Calculated properties

| formula | space group | system | method | remark | result |
|---|---|---|---|---|---|
| gaseous S3 | - | name: trisulfur | binary-encounter-Bethe (BEB) theory on G0W0 levels//ωB97X-D3(BJ) | not checked against measurements | total electron-impact ionization cross section at 10 eV 0.0466 Å²; total electron-impact ionization cross section at 12 eV 1.09 Å²; total electron-impact ionization cross section at 15 eV 2.75 Å²; total electron-impact ionization cross section at 20 eV 5.55 Å²; total electron-impact ionization cross section at 30 eV 9.01 Å²; total electron-impact ionization cross section at 50 eV 11.2 Å² |
| the reaction H2O* + I* → HI* + OH* on Sc/Si-terminated ScSi(010) (axes c < a < b) | - | - | optB88-vdW//rev-vdW-DF2 | not checked against measurements | reaction energy (each species adsorbed separately) 1.04 eV |
| reaction Ru(tmm)(CO)* → Ru(tmm)* + CO* on Al/Ru-terminated RuAl(110) | - | tmm: trimethylenemethane | rev-vdW-DF2 | - | Ru-C distance in the transition state (breaking bond) 2.86 Å; magnitude of the transition state's imaginary frequency (rigid slab) 59 cm-1; net Bader charge on the adsorbate in the transition state -1.21 e; zero-point correction to the forward barrier -0.01 eV |
| beta-Si3N4 | - | complex formed by Si-site C and Si-site Ti (C_Si–Ti_Si), charge -3, spin 1/2, about C1 symmetry, nucleus: Si with 4 N at 1.67 to 1.76 Å, 3.03 Å from the atom with the most spin | DD-PBE0 on HSE06 geometries | - | net spin on the atom (in its Voronoi cell) 0.004 electrons |
| cubic Co | Fm-3m | Ti_Co-O_i pair, 108 sites, d = 3.08 Å, 3 shared host neighbours, O 6-fold coordinated by Co, antiparallel magnetic moments | PBEsol on rescaled r2SCAN geometries | not checked against measurements | binding energy (positive if they attract) 0.001 eV |
| sublimation Al2(hmds)2(Me)2(NH2)2(s) → Al2(hmds)2(Me)2(NH2)2(g) | - | molecular solid, P21/c, 2 f.u. per primitive cell, assumed isostructural with the gallium analogue | rev-vdW-DF2 | this method missed its lab check on differences between like compounds; this functional's sublimation energies depend on the pseudopotentials | static sublimation energy (no vibrations) 158.2 kJ/mol; sublimation enthalpy at 298 K 153.9 kJ/mol; energy to separate the crystal into unrelaxed molecules 164.6 kJ/mol; energy change of a free molecule on relaxing from its shape in the crystal -6.4 kJ/mol |
| cubic HfN | Fm-3m | isolated [100] nanowire with a diameter of 0.76 nm, made, 18 atoms/cell, cell formula Hf9N9 | PBEsol on rescaled r2SCAN geometries | - | density of states at the Fermi level 0.540 states/(eV atom) |
| a-InGaZnO (In:Ga:Zn = 1:2:1) | - | O atom (bonded to 1 In, 1 Ga and 1 Zn; 3.85 Å from the defect) at interstitial H (charge -1; as a hydroxyl; nearest metals Ga at 2.4 Å, Zn at 2.6 Å, In at 3.0 Å, Ga at 3.1 Å and Ga at 3.5 Å) | LAK on r2SCAN geometries | such values missed their lab check; a learned potential made the glass; it may ionize in a larger cell; metals trap two of the electrons, and in HSE06 such forms are almost never as stable as charge +1 | quadrupole coupling C_Q of ¹⁷O 4.96 MHz |
| zircon-type HfSiO4 | - | complex formed by O-site N and O-site N (N_O–N_O), charge -1, spin 1/2, about C1 symmetry, nucleus: Si with 3 O at 1.62 to 1.63 Å and 1 N at 1.70 Å, 1.7 Å from the atom with the most spin | DFT-HSE06 | this charge is never the stable one | net spin on the atom (in its Voronoi cell) 0.013 electrons; net s spin on the atom (in its PAW sphere) -0.003 electrons; net p spin on the atom (in its PAW sphere) -0.003 electrons; net d spin on the atom (in its PAW sphere) 0.009 electrons |
| a shorted capacitor of wurtzite AlN (0001) between Ru(0001) electrodes | - | 8 cation planes thick, hcp Ru strained to fit the film, abrupt single-domain model, with 1/3 N added for each outermost cation at its top interface, at the top electrode | r2SCAN+rVV10 | this method missed its lab check; includes any change in the interface's bonding | change in the electron barrier on polarization switching (pointing away from the electrode minus toward it) -0.47 eV; effective screening length -0.015 Å |
| wurtzite BeO | P6_3mc | Pd interstitial defect (Pd_i) | r2SCAN with HSE06 band edges | a lower state may be missing; such peaks were too low in GaN | emission peak if radiative (electron capture at charge +1) 4.09 eV |
| [Ba(HPO4)(H2O)7] dissolved in water | - | dodecahedral, singlet, ligand bound by 1 phosphoryl O, protonated at phosphoryl O; ligand, in any protonation state: phosphate | ωB97M-V/SMD//B3LYP-D4 with 12 explicit outer waters | - | total intrinsic atomic orbital charge on the outer waters -0.05 e |
| hexagonal Ti5Si3 | P6_3/mcm | vacancy-assisted Os migration, substitutional on the Ti site, paired with V_Ti | RPBE on r2SCAN geometries | not checked against measurements | solute-vacancy binding energy (positive if they attract) 0.11 eV |
| amorphous Ga-Zn oxide (Ga:Zn = 1:2) | - | Ga atom (bonded to 4 O; 3.89 Å from the defect) at an O vacancy holding one H (charge -1; as H on metal; the missing O was bonded to 1 Ga and 3 Zn; nearest metals Zn at 1.3 Å, Ga at 1.7 Å, Zn at 2.0 Å, Zn at 2.1 Å and Zn at 3.2 Å) | DFT-r2SCAN | not checked against measurements; a learned potential made the glass; it may ionize in a larger cell; metals trap two of the electrons, and in HSE06 such forms are almost never as stable as charge +1; without the cell's charged background, about 0.2 eV higher per unit of positive charge; with the core hole its sign may differ | initial-state Ga 1s binding-energy shift (relative to its element's mean in the defect-free film) -0.01 eV; initial-state Ga 1s binding-energy shift (relative to the same atom without the defect) 0.03 eV |
| a shorted capacitor of wurtzite AlN (0001) between HfN(110) electrodes | - | 8 cation planes thick, rock-salt HfN strained to fit the film, abrupt single-domain model | PBEsol with a finer k-mesh on r2SCAN+rVV10 geometries | the same calculation in r2SCAN+rVV10 missed its lab check; includes any change in the interface's bonding | change in the electron barrier on polarization switching (pointing away from the electrode minus toward it) 1.06 eV |
| F diffusing along the (10-11)[1-210] STGB of hcp Ru | - | - | RPBE | the same calculation in r2SCAN missed its lab check | activation energy including any defect formation (along [1-210]) 1.27 eV; activation energy including any defect formation (along [10-1-2]) 2.47 eV; activation energy in the easiest direction minus the bulk's -0.68 eV; activation energy in the easiest direction minus the bulk's, plus the segregation energy -1.38 eV |